| crystal | case | theory | remark | quadrupole coupling C_Q of ¹⁷O [MHz] |
|---|---|---|---|---|
| amorphous InGaZnO4 (cooled at 270 K/ps) | O atom (bonded to 1 In, 1 Ga and 1 Zn; 3.15 Å from the defect) at an O vacancy (charge 0; the missing O was bonded to 2 In and 2 Zn; nearest metals In at 1.4 Å, Zn at 2.0 Å, Zn at 2.0 Å, Zn at 3.3 Å and Ga at 3.3 Å) | HSE06 on r²SCAN geometries | such values missed their lab check; a learned potential made the glass; the structure isn't a minimum in HSE06; includes a lasting rearrangement of the glass | 5.17 |